DFT results

formula; space group; theory; remark; electron band mass [m₀]
fergusonite gadolinium niobate; -; HSEsol; doubtful; 1.30
Rb2SrZn2Se3S; Cm; PBEsol; -; 0.23